CdAl2GeN4 in I-42m; r2SCAN; computed min. direct gap: 2.632 eV
TaCoSi in F-43m; AM05 (remark: without LO-TO splitting); highest-frequency Γ mode without LO–TO splitting: 345 cm-1